Calculated properties

crystal  case  functional  result
solid Ir(C15H23Si2)(cod) (C15H23Si2 has SMILES C[Si](C)(C)c1cc([Si](C)(C)C)[c-]2ccccc12)  molecular crystal, space group P21/c, 4 formula units per primitive cell, hypothetical packing copied from the Co analogue  rev-vdW-DF2  average length of the Ir–C bonds 2.212 angstrom; smallest intermolecular H–H separation 2.07 angstrom; minimum intermolecular C–H distance 2.72 angstrom; smallest intermolecular C–C separation 3.43 angstrom
solid Ir(C15H26P)(CO) (C15H26P has SMILES CCP(CC)CC[c-]1c(C)c(C)c(C)c1C)  molecular crystal, space group P21/c, 4 formula units per primitive cell  rev-vdW-DF2  average length of the Ir–C bonds 2.215 angstrom; average length of the Ir–P bonds 2.233 angstrom; minimum intermolecular C–H distance 2.59 angstrom; minimum intermolecular O–H distance 2.37 angstrom; smallest intermolecular H–H separation 2.16 angstrom; minimum intermolecular Ir–C distance 4.20 angstrom
solid Ir(cod)(C5H5)  molecular solid, P21/c, 4 f.u. per primitive cell, assumed isostructural with the cobalt analogue  rev-vdW-DF2  average length of the Ir–C bonds 2.200 angstrom; minimum intermolecular C–H distance 2.58 angstrom; smallest intermolecular H–H separation 2.15 angstrom; smallest intermolecular C–C separation 3.53 angstrom; minimum intermolecular Ir–C distance 4.12 angstrom
solid Ir(C12H21Si)(C2H4)2 (C12H21Si has SMILES Cc1c(C)c([Si](C)(C)C)[c-](C)c1C)  molecular solid, P-1, 2 f.u. per primitive cell, assumed isostructural with the rhodium analogue  rev-vdW-DF2  average length of the Ir–C bonds 2.195 angstrom; smallest intermolecular H–H separation 2.10 angstrom; minimum intermolecular C–H distance 2.75 angstrom; smallest intermolecular C–C separation 3.45 angstrom; minimum intermolecular Ir–C distance 4.29 angstrom